Calculated properties

1. Au2Cu3InSn6 (space group Cm), neutral Sn vacancy (next to 4 Cu), 36-atom cell: HSE06 hybrid DFT density of states within about 0.4 eV of the Fermi level 0.332 states/eV per atom
2. Zr3C2S (space group P63/mmc), Si substituting for C, 1 in 16: DFT-LDA density of states within about 0.4 eV of the Fermi level 0.225 states/eV per atom
3. cubic La₆In₂CO (space group Fm-3m), N at the C position (NC), 1 of 4 replaced: r2SCAN meta-GGA density of states within about 0.4 eV of the Fermi level 0.514 states/eV per atom
4. rhombohedral CuGePSe (space group R3m), As at the Se position (AsSe), 1 of 13 replaced: DFT-LDA density of states within about 0.4 eV of the Fermi level 0.236 states/eV per atom
5. tetragonal RhCu₂In (space group P4/mmm), Hg at the In position (HgIn), 1 of 8 replaced: DFT (PBEsol) density of states within about 0.4 eV of the Fermi level 0.306 states/eV per atom
6. Au3Cu (space group Pm-3m), Hg substituting for Au, 8.33% Hg: DFT (PBEsol) density of states within about 0.4 eV of the Fermi level 0.282 states/eV per atom
7. Ti12AgIn3 (space group P4/mmm), Si substituting for In (site 2 of 2), 1 in 6: r2SCAN meta-GGA density of states within about 0.4 eV of the Fermi level 1.221 states/eV per atom
8. tetragonal La₂Rh₃GaSi₄ (space group P-4m2): HSE06 hybrid DFT density of states within about 0.4 eV of the Fermi level 0.427 states/eV per atom
9. trigonal Pt₇Cu₂ (space group P-31m), Li at the Cu position (LiCu), 1 of 6 replaced: r2SCAN meta-GGA density of states within about 0.4 eV of the Fermi level 0.959 states/eV per atom
10. SiC (space group Cm): r2SCAN meta-GGA density of states within about 0.4 eV of the Fermi level 0.071 states/eV per atom
11. rhombohedral Y₈GaTe₄S₃ (space group R-3m): DFT-LDA density of states within about 0.4 eV of the Fermi level 0.391 states/eV per atom
12. tetragonal BaMgAg (space group I4/mmm): DFT (PBEsol) density of states within about 0.4 eV of the Fermi level 0.786 states/eV per atom
13. tetragonal Ca₂RuNiGe₂ (space group P-4m2), neutral Ge antisite on the Ca site (GeCa), 24 atoms per supercell: r2SCAN meta-GGA density of states within about 0.4 eV of the Fermi level 0.551 states/eV per atom
14. monoclinic NbTi₃O₈ (space group Cm), N at the O position (NO) (site 3 of 8), 1 of 24 replaced: GFN1-xTB (tight binding) density of states within about 0.4 eV of the Fermi level 0.490 states/eV per atom
15. stage-2 lithiated graphite (LiC₁₂): DFT-LDA density of states within about 0.4 eV of the Fermi level 0.128 states/eV per atom
16. tetragonal TiCoNi₂Al₄ (space group P4/mmm), Nb at the Ti position (NbTi), 1 of 4 replaced: MS0 density of states within about 0.4 eV of the Fermi level 0.524 states/eV per atom